4H-carborundum (P63mc), complex of vanadium at the Si position and a C antisite on the Si site, 4H polytype, charge 0, C1 symmetry, local vibrational mode: the 4th highest of 6, mostly of atoms other than the defect's C, in a phonon gap by r2SCAN → share of the mode's kinetic energy (on a nearby V) 0.04, share of the mode's kinetic energy (on a C 1.68 Å from the defect's C) 0.02
wurtzite GaN (P63mc), Li on Ga's site, charge -2, C3v symmetry, local vibrational mode: the 2nd highest of 7, mostly of atoms other than the defect's Li by r2SCAN (remark: may lie within the host's longitudinal optical band) → share of the mode's kinetic energy (on an N 2.02 Å from the defect's Li, the highest in share of 3 such) 0.23, share of the mode's kinetic energy (on an N 2.02 Å from the defect's Li, the 2nd highest in share of 3 such) 0.23, share of the mode's kinetic energy (on an N 2.02 Å from the defect's Li, the 3rd highest in share of 3 such) 0.23
c-boron nitride, complex of interstitial H and C at the B position, charge -2, C1 but nearly Cs symmetry, local vibrational mode: the 3rd highest of 3, a bend or wag of H across its bond to C by r2SCAN → share of the mode's kinetic energy (on the defect's H) 0.80, share of the mode's kinetic energy (on a B 1.58 Å from the defect's C) 0.04, share of the mode's kinetic energy (on an N 1.47 Å from the defect's C, the higher in share of 2 such) 0.03, share of the mode's kinetic energy (on an N 1.47 Å from the defect's C, the lower in share of 2 such) 0.03, angle of the motion from a ⟨111⟩ direction (for the defect's H) 8 degrees
molybdenite (molybdenum(IV) sulfide) (P63/mmc), complex of W at the Mo position and N at the S position, 2H polytype, at the measured lattice, charge 0, Cs symmetry, local vibrational mode: the 2nd highest of 3 by r2SCAN → share of the mode's kinetic energy (on the defect's N) 0.91, share of the mode's kinetic energy (on a Mo 2.02 Å from the defect's N, the higher in share of 2 such) 0.03, share of the mode's kinetic energy (on a Mo 2.02 Å from the defect's N, the lower in share of 2 such) 0.02, angle of the motion from the c axis (for the defect's N) 61 degrees
theta-aluminium oxide (C2/m), interstitial H, charge -1, Cs symmetry, local vibrational mode: the highest of 3, an asymmetric Al-H-Al stretch by r2SCAN → share of the mode's kinetic energy (on the defect's H) 0.98
hafnium dioxide (Pca21), complex of the O self-interstitial and Si at the Hf position, charge -2, at a 3-fold site of O, C1 symmetry, local vibrational mode: the highest of 3 found about its light atoms, mainly a stretch of Si-O by r2SCAN → share of the mode's kinetic energy (on the defect's O) 0.53, share of the mode's kinetic energy (on the defect's Si) 0.22, share of the mode's kinetic energy (on an O 2.44 Å from the defect's O) 0.07, share of the mode's kinetic energy (on an O 2.46 Å from the defect's O) 0.05, share of the mode's kinetic energy (on an O 1.68 Å from the defect's Si) 0.02
zinc-blende ZnTe, complex of P at the Te position and Al at the Zn position, charge 0, C3v symmetry, local vibrational mode: the 5th highest of 6 found about its light atoms, mostly of atoms other than the defect's P and Al, in a phonon gap by r2SCAN (remark: the defect has a further local mode, which wasn't calculated; further local modes may be missing) → share of the mode's kinetic energy (on a Zn 2.36 Å from the defect's P, the highest in share of 3 such) 0.16, share of the mode's kinetic energy (on a Zn 2.36 Å from the defect's P, the 2nd highest in share of 3 such) 0.15, share of the mode's kinetic energy (on a Zn 2.36 Å from the defect's P, the 3rd highest in share of 3 such) 0.13, share of the mode's kinetic energy (on a nearby Te, the highest in share of 4 such) 0.11, share of the mode's kinetic energy (on a nearby Te, the 2nd highest in share of 4 such) 0.10, share of the mode's kinetic energy (on a nearby Te, the 3rd highest in share of 4 such) 0.10
ordered Hf0.5Zr0.5O2 (Pc), complex of Si at the Hf position and Mg at the Hf position, polar orthorhombic phase, Hf and Zr in alternate (001) planes, charge -2, C1 symmetry, local vibrational mode: the highest of 3, mainly a stretch of O-Si by r2SCAN → share of the mode's kinetic energy (on an O 1.60 Å from the defect's Si) 0.48, share of the mode's kinetic energy (on the defect's Si) 0.43, share of the mode's kinetic energy (on an O 1.65 Å from the defect's Si) 0.04
A-lanthanum(III) oxide, complex of Y at the La position and Si at the La position, charge +1, C1 but nearly Cs symmetry, local vibrational mode: the 4th highest of 4 by r2SCAN → share of the mode's kinetic energy (on an O 1.66 Å from the defect's Si, the higher in share of 2 such) 0.34, share of the mode's kinetic energy (on an O 1.66 Å from the defect's Si, the lower in share of 2 such) 0.24, share of the mode's kinetic energy (on the defect's Si) 0.24, share of the mode's kinetic energy (on an O 1.64 Å from the defect's Si) 0.14, share of the mode's kinetic energy (on an O 1.67 Å from the defect's Si) 0.02, angle of the motion from the c axis (for the defect's Si) 23 degrees
zinc-blende ZnS (F-43m), complex of interstitial H and Al at the Zn position, charge 0, C3v symmetry, local vibrational mode: the highest of 5, mainly a stretch of Al-H by r2SCAN → share of the mode's kinetic energy (on the defect's H) 0.98, share of the mode's kinetic energy (on the defect's Al) 0.02, angle of the motion from a ⟨111⟩ direction (for the defect's H) 0 degrees
cubic aluminium arsenide, complex of interstitial H and C at the As position, charge -2, C2v symmetry, local vibrational mode: the 9th highest of 14, mostly of atoms other than the defect's H and C, in a phonon gap by r2SCAN → share of the mode's kinetic energy (on an Al 1.98 Å from the defect's C, the higher in share of 2 such) 0.23, share of the mode's kinetic energy (on an Al 1.98 Å from the defect's C, the lower in share of 2 such) 0.22, share of the mode's kinetic energy (on an Al 1.79 Å from the defect's H, the higher in share of 2 such) 0.06, share of the mode's kinetic energy (on a nearby Al, the higher in share of 2 such) 0.06, share of the mode's kinetic energy (on an Al 1.79 Å from the defect's H, the lower in share of 2 such) 0.05, share of the mode's kinetic energy (on a nearby Al, the lower in share of 2 such) 0.04
alpha-quartz germanium oxide (P3121), complex of Si at the Ge position and Hf at the Ge position, charge 0, C1 symmetry, local vibrational mode: the 5th highest of 9, in a phonon gap by r2SCAN → share of the mode's kinetic energy (on a nearby Ge, the 2nd highest in share of 3 such) 0.03, share of the mode's kinetic energy (on a nearby Ge, the 3rd highest in share of 3 such) 0.03, angle of the motion from the c axis (for the defect's Si) 86 degrees
carbon (Fd-3m), complex of the C self-interstitial and Al on a lattice site, charge -2, Cs symmetry, local vibrational mode: the 5th highest of 5 found about its light atoms, mostly of atoms other than the defect's C by r2SCAN (remark: the defect has a further local mode, which wasn't calculated) → share of the mode's kinetic energy (on a C 1.39 Å from the defect's C) 0.24, share of the mode's kinetic energy (on a C 1.38 Å from the defect's C) 0.18, share of the mode's kinetic energy (on a nearby C, the highest in share of 3 such) 0.14, share of the mode's kinetic energy (on a C 1.32 Å from the defect's C) 0.10, share of the mode's kinetic energy (on a nearby C, the 2nd highest in share of 3 such) 0.07, share of the mode's kinetic energy (on the defect's C) 0.04
dicopper oxide (Pn-3m), complex of interstitial H and Zn at the Cu position, charge 0, C1 but nearly Cs symmetry, local vibrational mode: the 2nd highest of 3 by r2SCAN (remark: the structure may be metastable in r2SCAN) → share of the mode's kinetic energy (on the defect's H) 0.79, share of the mode's kinetic energy (on a nearby O, the higher in share of 2 such) 0.09, share of the mode's kinetic energy (on a nearby O, the lower in share of 2 such) 0.07, angle of the motion from a ⟨111⟩ direction (for the defect's H) 12 degrees